Computed values

When the band of the O-H stretch of weakly hydrogen-bonded OH bonded to Si (the higher in wavenumber of 2 such; 2 modes per cell) at the reacting site after the step O-H* + HfCl4 → O-HfCl3* + HCl on α-cristobalite SiO2(101) surface with 4.9 single silanol groups per nm² (1.6 nm² cell) is calculated with r2SCAN+rVV10 (remark: such values missed their lab check in r2SCAN+rVV10; the product may have lower forms; rough for a hydrogen-bonded group), the anharmonic wavenumber (Morse estimate) is 3589 cm-1.
We ran r2SCAN+rVV10 on the band of the antisymmetric N-H stretch of weakly hydrogen-bonded NH2 bonded to Si (the higher in wavenumber of 2 such; one mode per cell) at the reacting site after the step Mo(CO)6 → Mo(CO)5* + CO on β-Si3N4(0001) with NH2 and NH coverages of 6.0 and 6.0 nm⁻² (1.5 nm² cell) (remark: such values missed their lab check in r2SCAN+rVV10; the product may have lower forms; rough for a hydrogen-bonded group) and found that its anharmonic wavenumber (Morse estimate) is 3480 cm-1.